Calculated properties

r2SCAN+U run on Fe1 Ga1 Ni1 O4 (Imma, orthorhombic) finished: cell volume per atom = 10.3 Å³/atom